DFT results

Crystal & Case & Theory & Remark & Result \\
\hline
β-Si$_{3}$N$_{4}$(0001) surface with OH and NH densities of 6.0 and 6.0 nm⁻², respectively & reaction N-H* + Hf(NMe2)4 → N-Hf(NMe2)3* + HNMe2 (Hf(NMe2)4 = tetrakis(dimethylamido)hafnium) at a full inhibitor layer of bis(dimethylamino)dimethylsilane (bound by SiMe2(NMe2)2 + H* → SiC4H12N* + C2H7N; 2.0 per nm²), 10 Pa gas pressure, 1.50 nm² cell & transition-state theory on optB88-vdW//r2SCAN+rVV10 & not checked against measurements; a surface atom is drawn up, over an unknown barrier; from a constrained structure, not a true saddle; other bonds change too; the final products' energy is unknown; the slab has a lower form; with estimated vibrations & log10 of the net turnover frequency in s⁻¹ at 150 °C, neglecting competing reactions -54.0; log10 of the net turnover frequency in s⁻¹ at 250 °C, neglecting competing reactions -44.3; log10 of the net turnover frequency in s⁻¹ at 350 °C, neglecting competing reactions -37.6 \\
unmodified tantalum (110) & ordered monolayer of the carboxylic acid C5H10O2 (R-COOH → RCOO* + ½ H2, R = butyl), molecular coverage 5.21 nm⁻², 2 per periodic cell & BEEF-vdW on rev-vdW-DF2 geometries & not checked against measurements & work function of the bare surface 5.01 eV \\
CH$_{4}$ adsorbed on the clean, buckled-dimer Si(100)-p(2×2) surface & molecular adsorbate, areal density 0.85 nm⁻² & r2SCAN+rVV10 & - & shortest nonbonded C···Si distance between adsorbate C and surface Si 3.27 Å; largest change in carbon-hydrogen bond length on adsorption 0.003 Å \\
rutile GeO$_{2}$ & complex of a substitutional nitrogen impurity at the oxygen site and hydrogen in an interstitial position ($\mathrm{N_{O}}$–$\mathrm{H_{i}}$), charge +1, spin 1/2, about Cs symmetry, nucleus: O with 3 Ge at 1.88 to 1.91 Å, 2.69 Å from the atom with the most spin, mean of 2 alike & r2SCAN on HSE06 geometries & in a test radical the isotropic part was over 25% off the all-electron value & ¹⁷O A$_{iso}$ -1.94 MHz; ¹⁷O axial hyperfine parameter b with A∥ = a + 2b -2.89 MHz \\
T-phase (P42/nmc) Hf$_{0.5}$Zr$_{0.5}$O$_{2}$ (101) film with 5 layers of metal ions and vacuum on both sides & orientation given in the axes of a 3.6 × 3.6 × 5.2 Å cell, Hf planes alternating with Zr planes, 1 NH$_{3}$ per surface, in-plane cell area 45 Å² & r2SCAN+rVV10 & not checked against measurements; it may have no barrier to the lower form; sensitive to the arrangement of H; only metastable & average bond length of 1-fold cation-coordinated NH$_{3}$ at the termination with the lower vacuum level 2.35 Å; average Bader charge q(NH$_{3}$) at sites with 1 nearest-neighbour cation on the face of lower vacuum level 0.07 e; ⟨d$_{M}$–O⟩ for μ_2-O at the lower-E$_{vac}$ surface 2.07 Å; average Bader charge of 2-fold cation-coordinated oxygen at the lower-vacuum-level surface -1.33 e; ⟨d$_{M}$–O⟩ for μ_3-O at the lower-E$_{vac}$ surface 2.18 Å; average Bader charge of 3-fold cation-coordinated oxygen at the lower-vacuum-level surface -1.34 e \\
isolated Mo(ads) on biaxially strained Ti(0001) (ε = −1.5%, compressive) & - & GGA-PBEsol & the program warned about an electronic state; functionals disagree on its spin & adatom–Ti bond length (shortest) at the most stable site 2.37 Å; vertical distance above the outermost atom of the clean surface, at the minimum-energy site 1.52 Å; absolute value of the Hirshfeld-projected spin moment on the adatom, most stable site 0.02 μ_B \\
tmeda adsorbed on Al/Ni-terminated NiAl(110) & tmeda: tetramethylethylenediamine & rev-vdW-DF2 & - & ZPE change on adsorption 0.07 eV; q$_{Bader}$(ads) -0.21 e; adsorption-induced work function change at a coverage of one adsorbate per 0.94 nm² -1.88 eV; upper end of the adsorbate's harmonic vibrational spectrum 3024 1/cm \\
the gas-phase dissociative ionization e⁻ + Ru(allyl)I → RuI + allyl⁺ + 2 e⁻ & - & CCSD(T)//ωB97X-D3(BJ) & not checked against measurements & thermodynamic threshold (T = 0 K) 11.35 eV \\